Simulation summary

| formula | case | functional | remark | result |
|---|---|---|---|---|
| F-43m GaSb host with tellurium incorporated at 1.56% of the antimony lattice positions (2.7×10²⁰ cm⁻³) | periodic impurity array (q = 0), undoped r2SCAN+rVV10 latt. params., w/o SOC | LAK on r²SCAN geometries | the same calculation in HSE06 missed its lab check | calculated band-gap change ΔEg for jellium electron doping of the pure host to the same carrier concentration -0.003 eV |
| GaAlAs2 (space group P-4m2) with 6.25% of the As atoms replaced by S (1.4×10²¹ cm⁻³) | ordered alloy, neutral dopants in a periodic supercell, undoped r2SCAN lattice parameters, without SOC | LAK on r²SCAN geometries | the same calculation in HSE06 missed its lab check | calculated band-gap change ΔEg for jellium electron doping of the pure host to the same carrier concentration -0.005 eV |
| BP (space group F-43m) doped with Be to 1.3×10²¹ cm⁻³ (3.12% substitution of B) | neutral dopants in a periodic supercell, undoped r2SCAN lattice parameters, without SOC | HSE06 on r²SCAN geometries | this method missed its lab check | calculated Eg(charged) − Eg(neutral) for the undoped host with as many holes in jellium -0.018 eV; optical effective mass m*_opt of the dopant-free host with as many holes and a uniform neutralizing background 0.411 m₀; unscreened plasma energy of the undoped host at the same hole concentration with a jellium background 2.12 eV |
| ZnO:P (P63mc, [P] = 1.2×10²¹ cm⁻³, 2.78% of Zn sites) | neutral-dopant supercell, cell held at the pristine r2SCAN lattice, mirror-only site symmetry, spin-orbit coupling omitted | TASK on r²SCAN geometries | the same calculation in HSE06 missed its lab check; another form is close in energy, and other methods may prefer it | calculated band-gap change ΔEg for jellium electron doping of the pure host to the same carrier concentration -0.068 eV; absorption-edge upshift ΔE (undoped host + jellium, same electron concentration n) 1.225 eV; optical mass of the pristine host at the same free-electron density with compensating jellium 0.458 m₀; intraband plasma frequency of the pure host at equal electron doping with a homogeneous neutralizing background 1.88 eV |
| cubic ZnS (F-43m) doped with Cl on 3.12% of the S sites (8.0×10²⁰ cm⁻³) | neutral dopants in a periodic supercell, undoped r2SCAN lattice parameters, without SOC | LAK on r²SCAN geometries | the same calculation in HSE06 missed its lab check | calculated band-gap change ΔEg for jellium electron doping of the pure host to the same carrier concentration -0.001 eV |
| cubic BN (F-43m) with Ge on 3.12% of the B sites (2.7×10²¹ cm⁻³) | periodic array of neutral dopants, at the undoped r2SCAN lattice, no spin-orbit coupling | TASK on r²SCAN geometries | the same calculation in HSE06 missed its lab check | calculated band-gap change ΔEg for jellium electron doping of the pure host to the same carrier concentration -0.060 eV; optical mass of the pristine host at the same free-electron density with compensating jellium 0.418 m₀; intraband plasma frequency of the pure host at equal electron doping with a homogeneous neutralizing background 2.96 eV |
| H-doped rutile GeO2 (P42/mnm) with 2.08% of the O sites substituted (1.5×10²¹ cm⁻³) | neutral dopants in a periodic supercell, undoped r2SCAN lattice parameters, without SOC | DFT (r2SCAN) | the same calculation in HSE06 missed its lab check | calculated band-gap change ΔEg for jellium electron doping of the pure host to the same carrier concentration 0.002 eV; absorption-edge upshift ΔE (undoped host + jellium, same electron concentration n) 1.526 eV; optical mass of the pristine host at the same free-electron density with compensating jellium 0.491 m₀; intraband plasma frequency of the pure host at equal electron doping with a homogeneous neutralizing background 2.05 eV |